With PBE force theorem, mean field, we obtain for LiRuWO6 [P-421m] (transition: Néel) a mean-field T_N from force-theorem exchange parameters of 204 K.
Calculations on tetragonal MnLiAs [No. 129] (transition: Néel) with PBE force theorem, mean field yield a mean-field T_N from force-theorem exchange parameters of 1115 K.